Computed values

rev-vdW-DF2 run on AlH2(acac) on Ru(0001), acac: acetylacetonate finished: zero-point energy change on adsorption = 0 eV, net Bader charge on the adsorbate = 0.49 e, work function change on adsorption (one adsorbate per 1.02 nm²) = -1.82 eV, highest harmonic wavenumber of the adsorbate = 3122 cm-1
rev-vdW-DF2 run on CH2CCHCCH* on Mo(321) finished: zero-point energy change on adsorption = 0.02 eV, net Bader charge on the adsorbate = -1.81 e, work function change on adsorption (one adsorbate per 1.11 nm²) = -0.23 eV, highest harmonic wavenumber of the adsorbate = 3063 cm-1